Computed values

| Compound | Space group | Method | Polycrystalline shear wave velocity [km/s] | Elastic Debye temperature θD [K] |
|---|---|---|---|---|
| LaBr2Cl | Pm, #6 | PBEsol | 1.878 | 203.5 |
| Cs2Ga2Te3S | P1, #1 | PET-OMat-S+D3(BJ) (machine-learned potential) | 1.051 | 104.2 |
| CdHg4ZnSe3Te3 | Cm, #8 | Stillinger-Weber (force field) | 1.604 | 172.6 |
| K4Na4SiGe3As8 | C2, #5 | PET-OMAD-S (machine-learned potential) | 1.511 | 167.5 |
| ZnCd4S4Se | Cm | Stillinger-Weber (force field) | 2.786 | 317.7 |
| TaFe3 | Fm-3m, #225 | EAM (force field) | 2.438 | 355.8 |
| Fe3NiO4 | Pm-3m, #221 | SevenNet-l3i5 (machine-learned potential) | 2.554 | 392.9 |
| YScInN3 | Imm2 | PBE | 3.961 | 555.3 |
| KNaAlGaTe4 | I222, #23 | PET-OMAD-S+D3(BJ) (machine-learned potential) | 1.859 | 204.3 |
| Cs2Y2Hg2SeS5 | Amm2, #38 | MACE-MPA-0 (machine-learned potential) | 1.718 | 181.7 |
| Cd2TeS | P-4m2 | PBEsol+D3(BJ) | 1.547 | 170.0 |
| ordered KBr0.75Cl0.25 | Im-3m, #229 | PET-OMat-S (machine-learned potential) | 1.604 | 168.4 |
| Cd6S3TeSe2 | P31m, #157 | PET-OMat-S+D3(BJ) (machine-learned potential) | 1.613 | 178.9 |
| LaScAs2O8 | I-4m2 | PBE | 2.913 | 406.0 |
| Hf2SiGeO8 | Cmmm | PBE | 3.977 | 595.1 |
| Ga4As3N | P-43m | PBEsol | 2.810 | 347.1 |
| In2AlGaO6 | R3, #146 | PBEsol | 3.583 | 538.6 |
| Pd3IrPt2Ge3 | Pm, #6 | PET-OMat-S (machine-learned potential) | 1.798 | 242.0 |
| MoWIr2O8 | P-1, #2 | PET-OMat-S (machine-learned potential) | 3.012 | 445.4 |
| ordered Si0.125Ge0.875 | P-43m, #215 | PET-MAD-S 1.6 (machine-learned potential) | 2.829 | 330.9 |
| Fe2Co3NiO8 | R-3m, #166 | PET-OMat-S (machine-learned potential) | 3.813 | 588.2 |
| HfZrTi2Ge4Si4 | C222, #21 | PET-OMAD-S (machine-learned potential) | 3.591 | 471.4 |
| luzonite-type In0.25Ga0.75P | - | PET-OMat-S (machine-learned potential) | 3.152 | 370.6 |
| Sn2Si5C | P-42m, #111 | PET-OMat-S (machine-learned potential) | 2.840 | 346.1 |